First-principles data

| formula | functional | remark | 0 K thermochemical threshold energy [eV] |
|---|---|---|---|
| the gas-phase dissociative ionization e⁻ + NbI → Nb⁺ + I + 2 e⁻ | ωB97M-V//ωB97X-D3(BJ) | not checked against measurements; includes a large, rough spin-orbit shift; an atom's spin-orbit lowering may be too small | 9.69 |
| gas-phase dissociative ionization e⁻ + PH2(OMe) → PH(OMe)⁺ + H + 2 e⁻ | r2SCAN-D4//ωB97X-D3(BJ) | not checked against measurements | 11.19 |